CH₃C(O)CHC(CH₂)O_ads → CH₃CCHC(CH₂)O_ads + O_ads on aluminum-terminated Ni₂Al₃(101̄1); harmonic transition-state theory on r2SCAN+rVV10//rev-vdW-DF2 (remark: the same calculation in rev-vdW-DF2 missed its lab check on barriers); log10 of the rate constant of the forward reaction in s⁻¹ at 200 °C: 8.3; log10 of the rate constant of the forward reaction in s⁻¹ at 300 °C: 9.2; log10 of the rate constant of the forward reaction in s⁻¹ at 400 °C: 9.9; log10 of the reverse reaction rate per site in s⁻¹ at unit coverages and 300 °C: 1.0
reaction Ru(EtCp)(dmpd)* + O* → Ru(cyclo[C(CH2CH3)CCHCHCH])(dmpd)* + OH* on Ru(10-15) precovered with 5.9 O per nm², 1.69 nm² cell, dmpd: 2,4-dimethylpentadienyl; harmonic transition-state theory on rev-vdW-DF2 (remark: this method missed its lab check on clean surfaces' barriers; the layer rearranges into a higher form than its reference, and a lower one may exist; the barrier may be far too high, as the path may not begin at the reactant's lowest pose; the search may have missed a lower arrangement of the layer; may be too fast, as any rise to the separated fragments isn't counted); log10 of the forward rate constant in s⁻¹ at 200 °C, per site at unit coverages: -3.2; log10 of the forward rate constant in s⁻¹ at 300 °C, per site at unit coverages: -0.4; log10 of the forward rate constant in s⁻¹ at 400 °C, per site at unit coverages: 1.5
bond cleavage in Mo(NH₃)Cl₅* yielding Mo(NH₂)Cl₅* and H* on the Mo/N-terminated (001) facet of β-phase Mo₂N; harmonic transition-state theory on rev-vdW-DF2 (remark: this method missed its lab check on barriers; the path may rise further; only an estimate, as no saddle converged); log10 of the rate constant of the forward reaction in s⁻¹ at 200 °C: 5.7; log10 of the rate constant of the forward reaction in s⁻¹ at 300 °C: 6.9; log10 of the rate constant of the forward reaction in s⁻¹ at 400 °C: 7.7; log10 of the reverse reaction rate per site in s⁻¹ at unit coverages and 300 °C: 7.0
scission of surface-bound SiH₃SiH into surface-bound SiH₃ and SiH on the Si/Ti termination of Ti₅Si₃(0001); harmonic transition-state theory on RPBE//rev-vdW-DF2 (remark: the program warned about an electronic state; an earlier saddle may be higher); log10 of the rate constant of the forward reaction in s⁻¹ at 200 °C: 7.9; log10 of the rate constant of the forward reaction in s⁻¹ at 300 °C: 8.6; log10 of the rate constant of the forward reaction in s⁻¹ at 400 °C: 9.2; log10 of the reverse reaction rate per site in s⁻¹ at unit coverages and 300 °C: 1.1
the reaction Ir(C2H4)2(acac)* → Ir(C2H4)2* + acac* on Ir(111) precovered with 7.4 Si per nm², 1.61 nm² cell, acac: acetylacetonate; harmonic transition-state theory on RPBE//rev-vdW-DF2 (remark: may be too fast, as any rise to the separated fragments isn't counted); log10 of the rate constant of the forward reaction in s⁻¹ at 200 °C: 7.7; log10 of the rate constant of the forward reaction in s⁻¹ at 300 °C: 8.5; log10 of the rate constant of the forward reaction in s⁻¹ at 400 °C: 9.1; log10 of the reactive uptake coefficient per gas-surface collision at T = 300 °C: -1.2
the reaction Ti(C6H6)2* → Ti(C6H6)* + C6H6* on Si-terminated C54-TiSi2(111) precovered with 8.8 Cl per nm², 1.82 nm² cell; harmonic transition-state theory on RPBE//rev-vdW-DF2 (remark: the surface itself rearranges; an adsorbed state may be short-lived; the layer has a lower arrangement that the search missed; the barrier may be far too high, as the path may not begin at the reactant's lowest pose; the layer rearranges into a higher form than its reference, and a lower one may exist; may include a further rebuilding of the surface; DFT didn't follow the whole path; may be too fast, as any rise to the separated fragments isn't counted); log10 of the rate constant of the forward reaction in s⁻¹ at 200 °C: 7.6; log10 of the rate constant of the forward reaction in s⁻¹ at 300 °C: 8.5; log10 of the rate constant of the forward reaction in s⁻¹ at 400 °C: 9.1
reaction Hf(N(CH3)2)3(NH2)* → Hf(HN(CH3)2)(N(CH3)2)2(NH)* on Hf/N-terminated HfN(100); harmonic transition-state theory on RPBE//rev-vdW-DF2; log10 of the rate constant of the forward reaction in s⁻¹ at 200 °C: -1.1; log10 of the rate constant of the forward reaction in s⁻¹ at 300 °C: 1.4; log10 of the rate constant of the forward reaction in s⁻¹ at 400 °C: 3.2; common logarithm of the rate constant of the back reaction in s⁻¹ at 300 °C: 4.5
the reaction NH2* → NH* + H* on Si-terminated tetragonal MoSi2(112) precovered with 16.9 Si per nm², 1.24 nm² cell; harmonic transition-state theory on optB88-vdW//rev-vdW-DF2 (remark: the same calculation in rev-vdW-DF2 missed its lab check on clean surfaces' barriers; the surface itself rearranges; the layer rearranges into a lower form than its reference; the layer has a lower arrangement that the search missed; counts from the reactant's rearranged layer); log10 of the rate constant of the forward reaction in s⁻¹ at 200 °C: 1.2; log10 of the rate constant of the forward reaction in s⁻¹ at 300 °C: 3.3; log10 of the rate constant of the forward reaction in s⁻¹ at 400 °C: 4.7
the reaction Co(acac)2* → Co(acac)* + acac* on Si-terminated CoSi2(111) precovered with 5.4 Cl per nm², 1.49 nm² cell, acac: acetylacetonate; harmonic transition-state theory on RPBE//rev-vdW-DF2 (remark: a lower path may have been missed; DFT didn't follow the whole path; may be too fast, as any rise to the separated fragments isn't counted); log10 of the rate constant of the forward reaction in s⁻¹ at 200 °C: 12.0; log10 of the rate constant of the forward reaction in s⁻¹ at 300 °C: 12.3; log10 of the rate constant of the forward reaction in s⁻¹ at 400 °C: 12.5; log10 of the unblocked reaction probability per gas-surface encounter at 300 °C (no blocking by the layer): -7.7
splitting of surface-bound H₂O₂ into surface-bound OOH and one hydrogen adatom on rhodium (111) precovered with methylcyclopentadienyl at an areal density of 1.9 nm⁻², 1.57 nm² of surface per periodic cell; harmonic transition-state theory on optB88-vdW//rev-vdW-DF2 (remark: the same calculation in rev-vdW-DF2 missed its lab check on clean surfaces' barriers); log10 of the rate constant of the forward reaction in s⁻¹ at 200 °C: 9.1; log10 of the rate constant of the forward reaction in s⁻¹ at 300 °C: 9.8; log10 of the rate constant of the forward reaction in s⁻¹ at 400 °C: 10.2
the reaction AlH(CH3)2I* + Cu* → Al(CH3)2I* + CuH* on Al/Cu-terminated η2-CuAl(001) (axes b < c < a); harmonic transition-state theory on rev-vdW-DF2 (remark: this method missed its lab check on barriers; the saddle is only one stage's, and another may be higher; the barrier may be too low, as DFT didn't follow the whole path; DFT didn't follow the whole path); log10 of the forward rate constant in s⁻¹ at 200 °C, per site at unit coverages: 10.0; log10 of the forward rate constant in s⁻¹ at 300 °C, per site at unit coverages: 10.3; log10 of the forward rate constant in s⁻¹ at 400 °C, per site at unit coverages: 10.5; log10 of the reverse reaction rate per site in s⁻¹ at unit coverages and 300 °C: 6.4
the reaction Mo(PhMe)2* → Mo(PhMe)* + PhMe* on Mo(110) precovered with 9.1 O per nm², 1.75 nm² cell; harmonic transition-state theory on RPBE//rev-vdW-DF2 (remark: includes a transfer of charge that depends on the cell, and is probably overstated; the barrier may be too high, as the path starts above the reactants' lowest state; the path may rise further; only an estimate, as no saddle converged; may be too fast, as any rise to the separated fragments isn't counted); log10 of the rate constant of the forward reaction in s⁻¹ at 200 °C: -19.8; log10 of the rate constant of the forward reaction in s⁻¹ at 300 °C: -14.3; log10 of the rate constant of the forward reaction in s⁻¹ at 400 °C: -10.4
surface step AlH(CH₃)₂(ads) → AlH(CH₃)(ads) + CH₃(ads) on Al/Ni-terminated NiAl(110) with a preadsorbed Cl coverage of 7.5 nm⁻², 0.94 nm² of surface per periodic cell; harmonic transition-state theory on r2SCAN+rVV10//rev-vdW-DF2 (remark: the same calculation in rev-vdW-DF2 missed its lab check on clean surfaces' barriers; the layer rearranges into a higher form than its reference, and a lower one may exist); log10 of the rate constant of the forward reaction in s⁻¹ at 200 °C: 8.3; log10 of the rate constant of the forward reaction in s⁻¹ at 300 °C: 9.0; log10 of the rate constant of the forward reaction in s⁻¹ at 400 °C: 9.5
step AlI* → Al* + I* on the Al/Rh-terminated RhAl(110) surface with a P precoverage of 7.9 nm⁻², 1.01 nm² of surface per periodic cell; harmonic transition-state theory on RPBE//rev-vdW-DF2 (remark: the surface itself rearranges; the layer rearranges into a lower form than its reference; the layer has a lower arrangement that the search missed; counts from the reactant's rearranged layer; the search may have missed a lower arrangement of the layer); log10 of the rate constant of the forward reaction in s⁻¹ at 200 °C: -2.9; log10 of the rate constant of the forward reaction in s⁻¹ at 300 °C: -0.2; log10 of the rate constant of the forward reaction in s⁻¹ at 400 °C: 1.6
Al(N(CH₃)₂)2(EtCp)* → Al(N(CH₃)₂)2* + EtCp* on Al/Co-terminated CoAl(110); harmonic transition-state theory on rev-vdW-DF2 (remark: this method missed its lab check on barriers; an adsorbate's ring lies on the surface, and has nearly left its metal); log10 of the rate constant of the forward reaction in s⁻¹ at 200 °C: 9.2; log10 of the rate constant of the forward reaction in s⁻¹ at 300 °C: 10.0; log10 of the rate constant of the forward reaction in s⁻¹ at 400 °C: 10.6
reaction Al(CH3CH(CH2)CH3)(acac)* → Al(acac)* + CH3CH(CH2)CH3* on Al/Cu-terminated θ-CuAl2(101), acac: acetylacetonate; harmonic transition-state theory on rev-vdW-DF2 (remark: this method missed its lab check on barriers); log10 of the rate constant of the forward reaction in s⁻¹ at 200 °C: 1.9; log10 of the rate constant of the forward reaction in s⁻¹ at 300 °C: 3.8; log10 of the rate constant of the forward reaction in s⁻¹ at 400 °C: 5.2; log10 of the reverse reaction rate per site in s⁻¹ at unit coverages and 300 °C: 8.9
WCl₆* → WCl₅* + Cl* step on Si-terminated t-WSi₂(112) at a N(CH₃)₂ precoverage of 3.2 nm⁻², 1.24 nm² of surface per periodic cell; harmonic transition-state theory on r2SCAN+rVV10//rev-vdW-DF2 (remark: the same calculation in rev-vdW-DF2 missed its lab check on clean surfaces' barriers; it may split as it lands; may be too fast, as any rise to the separated fragments isn't counted); log10 of the rate constant of the forward reaction in s⁻¹ at 200 °C: 12.0; log10 of the rate constant of the forward reaction in s⁻¹ at 300 °C: 12.1; log10 of the rate constant of the forward reaction in s⁻¹ at 400 °C: 12.1
scission of surface-bound RuO₃(OH) into surface-bound RuO₃ and OH on the Al/Ru termination of RuAl(110); harmonic transition-state theory on rev-vdW-DF2 (remark: this method missed its lab check on barriers; further bonds break past the saddle); log10 of the rate constant of the forward reaction in s⁻¹ at 200 °C: 11.5; log10 of the rate constant of the forward reaction in s⁻¹ at 300 °C: 11.7; log10 of the rate constant of the forward reaction in s⁻¹ at 400 °C: 11.8; log10 of the reverse reaction rate per site in s⁻¹ at unit coverages and 300 °C: 9.6
bond scission in SiClN(CH₃)₂* to give N(CH₃)₂* and SiCl* on NiSi(010) with a mixed Ni–Si termination (axis convention b < a < c); harmonic transition-state theory on RPBE//rev-vdW-DF2; log10 of the rate constant of the forward reaction in s⁻¹ at 200 °C: 11.1; log10 of the rate constant of the forward reaction in s⁻¹ at 300 °C: 11.5; log10 of the rate constant of the forward reaction in s⁻¹ at 400 °C: 11.8; log10 of the reverse reaction rate per site in s⁻¹ at unit coverages and 300 °C: 11.5
SiHCl₃* → SiHCl₂* + Cl* on Si-terminated NbSi₂(101̄2) with 9.1 Cl nm⁻² preadsorbed, 1.53 nm² of surface per periodic cell; harmonic transition-state theory on r2SCAN+rVV10//rev-vdW-DF2 (remark: the same calculation in rev-vdW-DF2 missed its lab check on clean surfaces' barriers; the surface itself rearranges; the layer rearranges into a lower form than its reference; an adsorbed state may be short-lived; the layer has a lower arrangement that the search missed; counts from the reactant's rearranged layer; the top may be too high, as its layer is in a higher form than the reactant's; the search may have missed a lower arrangement of the layer; may include a further rebuilding of the surface); log10 of the rate constant of the forward reaction in s⁻¹ at 200 °C: -12.2; log10 of the rate constant of the forward reaction in s⁻¹ at 300 °C: -8.1; log10 of the rate constant of the forward reaction in s⁻¹ at 400 °C: -5.2
Al–I scission step Al(CH₃CH(CH₂)CH₃)2I* → Al(CH₃CH(CH₂)CH₃)2* + I* on the Al-terminated D023 ZrAl₃(110) slab; harmonic transition-state theory on optB88-vdW//rev-vdW-DF2 (remark: the same calculation in rev-vdW-DF2 missed its lab check on barriers); log10 of the rate constant of the forward reaction in s⁻¹ at 200 °C: 9.8; log10 of the rate constant of the forward reaction in s⁻¹ at 300 °C: 10.4; log10 of the rate constant of the forward reaction in s⁻¹ at 400 °C: 10.9; log10 of the reverse reaction rate per site in s⁻¹ at unit coverages and 300 °C: 6.8; log10 of the reactive uptake coefficient per gas-surface collision at T = 300 °C: 0.0
reaction CH* → C* + H* on Al-terminated Al3Ti(110) precovered with 10.7 C per nm², 1.4 nm² of surface per periodic cell; harmonic transition-state theory on rev-vdW-DF2 (remark: this method missed its lab check on clean surfaces' barriers; the surface itself rearranges; the layer rearranges into a lower form than its reference; an adsorbed state may be short-lived; the layer has a lower arrangement that the search missed; counts from the reactant's rearranged layer; may include a further rebuilding of the surface); log10 of the rate constant of the forward reaction in s⁻¹ at 200 °C: -0.3; log10 of the rate constant of the forward reaction in s⁻¹ at 300 °C: 2.0; log10 of the rate constant of the forward reaction in s⁻¹ at 400 °C: 3.7
dissociation of adsorbed CH₃N(C)CH₂CNC into adsorbed CH₃N(C)CHCNC and H on Co(0001); harmonic transition-state theory on r2SCAN+rVV10//rev-vdW-DF2 (remark: the same calculation in rev-vdW-DF2 missed its lab check on barriers; its magnetic state may differ from rev-vdW-DF2's); log10 of the rate constant of the forward reaction in s⁻¹ at 200 °C: 4.4; log10 of the rate constant of the forward reaction in s⁻¹ at 300 °C: 5.8; log10 of the rate constant of the forward reaction in s⁻¹ at 400 °C: 6.8; log10 of the reverse reaction rate per site in s⁻¹ at unit coverages and 300 °C: 1.5
bond scission in SiIOCH₃* to give CH₃O* and SiI* on ZrSi₂(021) with Si termination (axis convention c < a < b); harmonic transition-state theory on optB88-vdW//rev-vdW-DF2 (remark: the same calculation in rev-vdW-DF2 missed its lab check on barriers); log10 of the rate constant of the forward reaction in s⁻¹ at 200 °C: 5.9; log10 of the rate constant of the forward reaction in s⁻¹ at 300 °C: 7.0; log10 of the rate constant of the forward reaction in s⁻¹ at 400 °C: 7.7; log10 of the reverse reaction rate per site in s⁻¹ at unit coverages and 300 °C: 1.1